Simulation summary

| Formula | System | Method | Remark | Partial charge of the attacked carbon from Bader analysis [e] | Partial charge (Bader) on the leaving C [e] | net Bader charge on the reacting molecule's Br [e] | QTAIM charge of the transferred H atom [e] |
|---|---|---|---|---|---|---|---|
| C₉₆H₅₄ model of a-C:H at 36 at% H | reaction C-C + HBr → C-Br + H-C of one molecule with one C-C bond, at one 1.58 Å bond picked for a low transition state, with the attacked C bonded to 4 C, and the leaving C to 1 H and 2 C at angles of 110° and 125° to the bond, at the transition state | r²SCAN+rVV10 | the glass is a bond-switching model; a higher saddle may lie on the way | 0.01 | -0.13 | -0.43 | 0.02 |